DFT results

Task: estimate the HISS result for oxygen vacancy near the Al₂O₃/Al₀.₂₅Ga₀.₇₅N(0001) interface (4.8 Å into the amorphous Al2O3 from interface 1, the Ga face, (0001), of Al0.25Ga0.75N against Al2O3, total charge 0, reaction: the O vacancy + H2 → 2 H on its cations) (remark: one path at one site in one model; an end point may not be fully relaxed; more than one step, with one saddle converged; the path dips below its start; not checked against measurements).
Answer: energy barrier from the initial state to the transition state 0.50 eV

Task: estimate the HISS result for a regular Si-O bond near the interface of SiO2 on 4H-SiC(11-20) (0.2 Å into the 4H-SiC from interface 1, total charge 0, reaction: Si-O + H2O → Si-OH + H-O) (remark: one path at one site in one model; may include a change elsewhere in the stack; not checked against measurements).
Answer: energy barrier from the initial state to the transition state 3.47 eV